HSE06 on r2SCAN geometries run on single interstitial Ir atom in a-La2Si2O7, charge state 0, ground-state site in each structural model, averaged over models (remark: not checked against measurements; a learned potential made the glass) finished: solution energy (atomic Ir reference) = -3.18 eV
PBEsol on r2SCAN geometries run on Ni3Si (Pm-3m), W on Si's site (remark: not checked against measurements) finished: solution energy of W relative to bulk W and bulk Si = 1.80 eV
RPBE on r2SCAN geometries run on intermetallic RuTi (Pm-3m), Y_Ti center, chemical potentials bounded by the elemental phases or spontaneous vacancy formation, competing compounds not considered (remark: not checked against measurements) finished: dissolution energy of Y from bulk Y (Ru-rich) = 0.26 eV, dissolution energy of Y from bulk Y (Ti-rich) = 1.74 eV
optB86b-vdW on r2SCAN geometries run on hafnium nitride (HfN) (Fm-3m), Sn_N center (remark: not checked against measurements) finished: E_sol(Sn) vs. bulk Sn and N2 = 10.75 eV
RPBE on rescaled r2SCAN geometries run on molybdenum disilicide (MoSi2) (I4/mmm), O bound to the Mo vacancy, O coordinated by 3 Si, vacancy formation energy included, O from H2O releasing H2, removed Mo referenced to elemental Mo (remark: not checked against measurements; vacancy energies converge slowly with the cell's size in this crystal) finished: solution energy without ZPE correction = 4.34 eV, ZPE-corrected solution energy (ZPE from r2SCAN) = 4.13 eV
RPBE on r2SCAN geometries run on cobalt disilicide (CoSi2) (Fm-3m), Cr_Si center (remark: not checked against measurements) finished: solution energy of Cr relative to bulk Cr and bulk Si = 0.61 eV
RPBE on rescaled r2SCAN geometries run on intermetallic ScAl (Pm-3m), S bound to the Sc vacancy, S coordination: 7 Sc + 3 Al, one Al shifted from Al site to Sc site, includes vacancy creation, S source: H2S (H2 evolved), reference for removed Sc: pure element (remark: not checked against measurements) finished: solution energy without ZPE correction = 0.63 eV, ZPE-corrected solution energy (ZPE from r2SCAN) = 0.54 eV
RPBE on r2SCAN geometries run on dinickel silicide (Ni2Si) (Pnma), Ga_Si center (remark: not checked against measurements) finished: solution energy of Ga relative to bulk Ga and bulk Si = 0.46 eV
PBEsol on r2SCAN geometries run on ruthenium aluminide (RuAl) (Pm-3m), Rh_Al center (remark: not checked against measurements) finished: solution energy of Rh relative to bulk Rh and bulk Al = 2.20 eV
r2SCAN run on iridium monosilicide (IrSi) (Pnma), W_i center (remark: not checked against measurements) finished: W defect formation energy (reference: elemental bulk W) = 3.57 eV
r2SCAN run on cobalt monosilicide (CoSi) (P213), P bound to the Si vacancy, P with 7 Co and 6 Si neighbors, incl. vacancy formation, μ_P from PH3 with H2 released, μ_Si from pure Si (remark: not checked against measurements) finished: solution energy without ZPE correction = 0.53 eV, heat of solution with zero-point correction = 0.35 eV
PBE0-D3(BJ) on r2SCAN+rVV10 geometries run on porous OSG (SiCOH) network of composition Si27C18O45H54 with three Si atoms for every two methyl groups, one NO molecule, most stable location in one simulation box, center-to-nearest-atom distance in undisturbed glass: 2.9 Å, shortest contact: O···H 2.90 Å (remark: not checked against measurements; the glass is a bond-switching model; the search can miss sites where the gas takes an electron or reacts) finished: gas insertion energy E_ins (w.r.t. the free gas, negative for binding) = -0.20 eV